PBE0-D3(BJ) on r2SCAN+rVV10 geometries predicts that the reaction Si-O + HBr → Si-Br + H-O of one molecule with one Si-O bond in bond-switch-generated a-SiO$_2$ of normal density (at one 1.62 Å bond picked for a low transition state, with the attacked Si bonded to 4 O, and the leaving O to 2 Si at an angle of 122° to the bond) (remark: the same calculation in r2SCAN+rVV10 missed its lab check on reaction energies; the glass is a bond-switching model; the attacked bond doesn't fully break) has a ΔE$_r$ with respect to the isolated gas molecule and the empty glass host (exothermic if < 0) of 0.33 eV.
r2SCAN-D4/SMD//B3LYP-D4 gives Si-H bond breaking by aqueous HF$_2$⁻ etchant on silicon (SiH(SiH$_3$)$_2$-H cluster model) (1 further explicit water, etchant at 1 mol/L, associative path) (remark: this method missed its lab check; rough, as its top isn't a saddle; with so few waters the barrier may be far off) an effective activation Gibbs energy at 25 °C (maximum rise above the lowest preceding minimum, reactants included) of 73.2 kJ mol⁻¹ and a log10 k (Eyring, per bond, k in s⁻¹, 25 °C, 1 M etchant) of 0.0.
LAK on r2SCAN geometries predicts that an O atom (bonded to 2 In and 1 Ga; 3.15 Å from the defect) at interstitial H (charge -1; as a hydroxyl; nearest metals Ga at 2.4 Å, Zn at 2.4 Å, In at 2.7 Å, Ga at 3.0 Å and Ga at 3.0 Å) in amorphous multicomponent oxide with In, Ga and Zn cations in a mole ratio of 1:3:2 (remark: such values missed their lab check; a learned potential made the glass; metals trap two of the electrons, and in HSE06 such forms are almost never as stable as charge +1) has a ¹⁷O NMR quadrupolar coupling parameter C_Q of 4.58 MHz.
rev-vdW-DF2 predicts that the reaction SiCl3* → SiCl2* + Cl* on Rh(100) has a d$_{TS}$(Si-Cl), breaking bond of 2.28 Å, an abs(ν$_{imag}$) at the TS, rigid slab of 18 1/cm, a net charge on the adsorbate at the saddle point (Bader partitioning) of 0.04 e and a zero-point energy contribution to the forward activation barrier of -0.01 eV.
DFT (r2SCAN) gives a Ga atom (neighbours O at 1.82, 1.86 and 1.93 Å; H at 1.56 Å; nearest metal Zn at 2.84 Å; 1.56 Å from the defect) at an O vacancy holding one H (charge -1; as H on metal; the missing O was bonded to 1 In, 1 Ga and 1 Zn; nearest metals Ga at 1.8 Å, Zn at 2.5 Å, In at 2.6 Å, Zn at 3.0 Å and In at 3.5 Å) in amorphous multicomponent oxide with In, Ga and Zn cations in a mole ratio of 4:2:3 (remark: not checked against measurements; a learned potential made the glass; it may ionize in a larger cell; metals trap two of the electrons, and in HSE06 such forms are almost never as stable as charge +1; without the cell's charged background, about 0.2 eV higher per unit of positive charge; with the core hole its sign may differ) a ΔE$_B$(Ga 1s, initial state) with respect to the pristine-film Ga average of 0.45 eV and an initial-state Ga 1s core-level binding energy shift relative to the same atom in the defect-free structure of 0.46 eV.
rev-vdW-DF2 predicts that cyclo[CH(SiCl)CHCHCHCH] adsorbed on Sc/Si-terminated ScSi(010) (axes c < a < b) (remark: some starts fell apart, so it may be short-lived) has a length of the Si–C bond in the adsorbed state of 2.15 Å.
transition-state theory with Eckart tunneling on PBE0-D3(BJ)//ωB97X-D3(BJ) predicts that the gas-phase reaction SiHCl$_3$ + CH$_3$CH$_2$OH → SiHCl$_2$OCH$_2$CH$_3$ + HCl (remark: the same calculation in ωB97M-V missed its lab check on rates; part of the path wasn't followed, so the barrier may be higher) has a base-10 logarithm of the limiting high-pressure rate constant k$_∞$ in cm³ molecule⁻¹ s⁻¹ at 100 °C of -20.8, a base-10 logarithm of the limiting high-pressure rate constant k$_∞$ in cm³ molecule⁻¹ s⁻¹ at 200 °C of -19.6, a base-10 logarithm of the limiting high-pressure rate constant k$_∞$ in cm³ molecule⁻¹ s⁻¹ at 300 °C of -18.8 and a base-10 logarithm of the limiting high-pressure rate constant k$_∞$ in cm³ molecule⁻¹ s⁻¹ at 400 °C of -18.2.
rev-vdW-DF2 gives RuCl2(CO)3(a) → RuCl(CO)3(a) + Cl(a) on the Ru(0001) surface with a preadsorbed chlorine density of 3.9 atoms/nm² (1.02 nm² surface supercell) (remark: this method missed its lab check on clean surfaces' barriers; any barrier to entering the layer is left out) a transition-state level on the energy profile, with the gas-phase reactant as zero of -3.83 eV.
r2SCAN-D4/SMD//B3LYP-D4 predicts that the aqueous reaction of H$_3$PO$_4$ with SiF$_3$–N(SiH$_3$)$_2$ (a molecular model of silicon nitride) to cleave the Si–N linkage (6 further explicit waters, etchant at 1 mol/L, associative path) (remark: this method missed its lab check) has a ΔG(separated reactants → reactant complex) at 25 °C of 27.7 kJ mol⁻¹, a relative Gibbs energy of TS1 (Si-O bond forming and H transfer, 25 °C, separated reactants taken as zero) of 33.2 kJ mol⁻¹, a relative Gibbs energy of intermediate 1 (adduct, 25 °C, separated reactants = 0) of 0.2 kJ mol⁻¹, a ΔG‡(TS2, H transfer) measured from the separated reactants at 25 °C of 27.1 kJ mol⁻¹, a second-intermediate free energy referenced to the free reactants (adduct, 25 °C) of 10.7 kJ mol⁻¹ and a Gibbs free energy of TS3 (Si-N bond cleavage) relative to the separated reactants at 25 °C of 27.5 kJ mol⁻¹.
harmonic transition-state theory on RPBE//rev-vdW-DF2 predicts that C–O bond scission in CO* to give C* and O* on Mo(110) at a precoverage of 8.9 Cl/nm² (1.12 nm² cell) (remark: the surface itself rearranges; the layer rearranges into a higher form than its reference, and a lower one may exist; the barrier may be too high, as the path starts above the reactants' lowest state) has a 300 °C reverse rate constant per site at unit coverages, log10(k/s⁻¹) of -10.6.
DFT (r2SCAN) predicts that polar orthorhombic (Pca21) Hf0.5Zr0.5O2 with Y on 6.25% of the cation sites and H on 3.12% of the anion sites (stress-free, one quasi-random Hf15Zr15Y2O62H2 cell) has a one third of the trace of the static dielectric tensor at fixed strain of 23.4, an ε$_a$ at fixed strain (static, long axis) of 20.1, a constant-strain static dielectric constant, b-axis component of 24.8 and a static dielectric constant along the polar c axis at fixed strain of 25.2.
harmonic transition-state theory on RPBE//rev-vdW-DF2 gives the reaction CH3C(C)(O)O* → CH3C(O)O* + C* on Ir(100) a log10 of the rate constant of the forward reaction in s⁻¹ at 200 °C of 9.8, a log10 of the rate constant of the forward reaction in s⁻¹ at 300 °C of 10.5, a log10 of the rate constant of the forward reaction in s⁻¹ at 400 °C of 10.9 and a 300 °C reverse rate constant per site at unit coverages, log10(k/s⁻¹) of -5.7.
RPBE at r2SCAN's lattice gives the N interstitial in AsGa (charge -1, Cs symmetry, local vibrational mode: the 2nd highest of 3) an ω$_{harm}$ (64-site cell, 1 k-point) of 599 1/cm.
HSE06 on r2SCAN geometries predicts that Pb_i in a-SiN:H ([H] = 20 at.%) (charge 0, mean over cells' lowest sites) (remark: not checked against measurements; the glass is a bond-switching model; the guest binds to a flaw of the glass in some cells) has an E$_{sol}$ vs. isolated Pb atom of -0.95 eV.
hybrid DFT (HSE06) gives an unsaturated bond on a Si atom bonded to three other Si atoms, close to the interface of Al$_2$O$_3$ on Si(001) (0.5 Å into the Si from interface 2, the lower (001) face of Si against Al2O3, total charge 0, reaction: among the atoms of Si-Cl + H2O, a step that breaks Si-Cl, Al-O and O-H and forms Si-O, Al-Cl and O-H) (remark: one path at one site in one model; not checked against measurements) an E$_{IS}$ − [E(neutral passivated site) + E(H$_2$O, gas)] of 0.33 eV.
rev-vdW-DF2 gives the dissociation of adsorbed Co(CH$_2$CHCH$_2$)(CO)$_3$ into adsorbed Co(CH$_2$CHCH)(CO)$_3$ and H on Co/Si-terminated CoSi(100) with 6.4 preadsorbed Cl atoms per nm² (1.56 nm² cell) (remark: this method missed its lab check on clean surfaces' barriers; the surface itself rearranges; the layer rearranges into a higher form than its reference, and a lower one may exist; the barrier may be too high, as the path starts above the reactants' lowest state) a forward activation barrier from the adsorbed reactant of 0.76 eV.